{"compound": "ZrHf2Ca2O8", "space_group": "C2/m", "method": "DFT-HSE06", "calculated smallest valence-to-conduction band gap at the same k-point [eV]": 5.747}
{"compound": "ZrAg2MgSe4", "space_group": "I-4", "system": "biaxially strained by +3.6% in the (001) plane", "method": "mBJ", "calculated smallest valence-to-conduction band gap at the same k-point [eV]": 2.361}
{"compound": "MoCl6", "space_group": "P-31m", "method": "r²SCAN+SOC", "calculated smallest valence-to-conduction band gap at the same k-point [eV]": 1.164}
{"compound": "Al3Ga3P4N2", "space_group": "P3m1", "method": "HLE17", "calculated smallest valence-to-conduction band gap at the same k-point [eV]": 0.473}
{"compound": "Rb2CdPbTe4", "space_group": "I-42m", "method": "TPSSh", "calculated smallest valence-to-conduction band gap at the same k-point [eV]": 1.023}
{"compound": "Ga2HfF8", "space_group": "C2/m", "method": "DD-RSH-CAM", "calculated smallest valence-to-conduction band gap at the same k-point [eV]": 7.692}
{"compound": "Ir2SbAsS2", "space_group": "P2_1", "method": "DFT-HSE06", "calculated smallest valence-to-conduction band gap at the same k-point [eV]": 2.380, "hole eff. mass (directional harmonic avg.) [m_e]": 0.436}
{"compound": "InAl2As3", "space_group": "Cmc2_1", "system": "uniaxial strain ε = -1.5% along [001]", "method": "r²SCAN+rVV10", "calculated smallest valence-to-conduction band gap at the same k-point [eV]": 1.648}
{"compound": "IrAgS2", "space_group": "P-3m1", "method": "DFT-PBEsol", "calculated smallest valence-to-conduction band gap at the same k-point [eV]": 0.571}
{"compound": "Hf3Ba4O10", "space_group": "I4/mmm", "system": "ε = -3% along [001], all other strain components zero", "method": "DFT-HSE06", "calculated smallest valence-to-conduction band gap at the same k-point [eV]": 5.180, "energy relative to the unstrained structure [meV/atom]": 12.84, "applied uniaxial stress (σ > 0 for tension) [GPa]": -9.130}
{"compound": "NaYSSe", "space_group": "R3m", "system": "+1.5% shear strain between [0001] and [1-100]", "method": "DD-r²SCANH", "calculated smallest valence-to-conduction band gap at the same k-point [eV]": 4.340, "median optical transition energy [eV]": 7.480}
{"compound": "Cs2Ag2HfS4", "space_group": "C222", "method": "rSCAN", "calculated smallest valence-to-conduction band gap at the same k-point [eV]": 2.924}
{"compound": "In3Se2S", "space_group": "P3m1", "method": "HSE06+D3", "calculated smallest valence-to-conduction band gap at the same k-point [eV]": 1.399}
{"compound": "ZnSiPAs", "space_group": "Cc", "method": "DFT-HSE06", "calculated smallest valence-to-conduction band gap at the same k-point [eV]": 1.857, "hole eff. mass (directional harmonic avg.) [m_e]": 0.249}
{"compound": "Zn2Si2SbPAs2", "space_group": "C2", "method": "DFT-HSE06", "calculated smallest valence-to-conduction band gap at the same k-point [eV]": 1.453}
{"compound": "AlIn4AsSb4", "space_group": "R3m", "system": "biaxially strained by -1.5% in the (0001) plane", "method": "LAK", "remark": "doubtful: the gap is so narrow that the bands may be crossed or inverted", "calculated smallest valence-to-conduction band gap at the same k-point [eV]": 0.050}
{"compound": "Al8C2S7O", "space_group": "Cm", "system": "+0.75% biaxial strain in the (010) plane", "method": "DFT (LDA)", "calculated smallest valence-to-conduction band gap at the same k-point [eV]": 1.928}
{"compound": "Zn2Si2As3P", "space_group": "C2", "method": "LC-ωPBE", "calculated smallest valence-to-conduction band gap at the same k-point [eV]": 5.943}
{"compound": "InGa2PAs2", "space_group": "P3m1", "system": "biaxially strained by -3% in the (0001) plane", "method": "DFT-r2SCAN", "calculated smallest valence-to-conduction band gap at the same k-point [eV]": 0.579}
{"compound": "C4H10F4GeS2", "space_group": "P21/c", "system": "at 1.5 GPa", "method": "HSE06+D3(BJ)", "calculated smallest valence-to-conduction band gap at the same k-point [eV]": 6.056}
{"compound": "Sn4K4As2SbP", "space_group": "Cm", "method": "HSE12", "calculated smallest valence-to-conduction band gap at the same k-point [eV]": 1.065}
{"compound": "orthorhombic antimony trisulfide", "system": "+1.5% biaxial strain in (100), no Poisson relaxation", "method": "r²SCAN+D3(BJ)", "calculated smallest valence-to-conduction band gap at the same k-point [eV]": 1.562, "expt.": "unstrained Sb2S3 (Pnma): smallest direct gap 1.72 eV (single crystal, optical absorption)"}
{"compound": "Ga5AsSb4", "space_group": "I-4", "system": "biaxially strained by +0.75% in the (110) plane", "method": "DFT-HSE06", "calculated smallest valence-to-conduction band gap at the same k-point [eV]": 0.664, "energy relative to the unstrained structure [meV/atom]": 0.907, "mean in-plane stress (negative in compression) [GPa]": 0.804, "expt.": "unstrained GaAs0.2Sb0.8 (alloy, F-43m): band gap 0.68 eV (polycrystal, 300 K, optical)"}
{"compound": "CdBa2O3", "space_group": "I4/mmm", "method": "HSE12", "calculated smallest valence-to-conduction band gap at the same k-point [eV]": 3.847, "hole eff. mass (directional harmonic avg.) [m_e]": 1.014}